vdW-DF3-opt2 predicts that Cd<sub>4</sub>ZnHgS<sub>6</sub> (space group Cm, monoclinic) has a heat of formation of -0.64 eV/atom. MACE-MPA-0 (machine-learned potential) predicts that La<sub>3</sub>Y<sub>5</sub>Bi<sub>4</sub>As<sub>2</sub>Te<sub>2</sub> (space group Cm, monoclinic) has a heat of formation of -1.22 eV/atom. HSE06 gives Ti<sub>2</sub>CoCu (space group Fm-3m, cubic) (remark: doubtful: it includes the strain energy of another functional's geometry) a heat of formation of -0.02 eV/atom. r2SCAN predicts that Zn<sub>2</sub>In<sub>3</sub>MnS<sub>8</sub> (space group R-3m, rhombohedral) has a heat of formation of -0.83 eV/atom. PBEsol predicts that Rb<sub>2</sub>BaCd<sub>2</sub>Se<sub>2</sub>S<sub>2</sub> (space group Cm, monoclinic) has a heat of formation of -1.15 eV/atom. r2SCAN predicts that VSeSN<sub>3</sub>Cl<sub>2</sub> (space group P-1, triclinic) (remark: doubtful: it includes the strain energy of another functional's geometry) has a heat of formation of -0.31 eV/atom. PBEsol+D3 predicts that BeCdSnSiP<sub>4</sub> (space group I-4, tetragonal) has a heat of formation of -0.20 eV/atom. PET-OMAD-S (machine-learned potential) gives La<sub>2</sub>Y<sub>2</sub>Al<sub>3</sub>Ga (space group P-4m2, tetragonal) a heat of formation of -0.42 eV/atom.